Simulation summary

Zr3Rh2IrGa3 (P-62m)
functional: DFT (r2SCAN)
field gradient Vzz (Zr): -1.44 ×10²¹ V/m²
field gradient's asymmetry (Zr): 0.43
quadrupole coupling size (Zr): 6.11 MHz
highest NQR line (Zr): 1.77 MHz
field gradient Vzz (Rh): 16.2 ×10²¹ V/m²
field gradient's asymmetry (Rh): 0.00

Ba3Pd2In9 (Immm)
functional: DFT (r2SCAN)
states at the Fermi level: 0.42 per eV per atom

MnTe5 (Cmmm)
functional: r2SCAN+rVV10
states at Fermi level with spin-orbit coupling: 0.29 per eV per atom

YZrRu2 (Fm-3m)
functional: DFT (r2SCAN)
permittivity at 633 nm (ε1): 0.91
permittivity at 633 nm (ε2): 17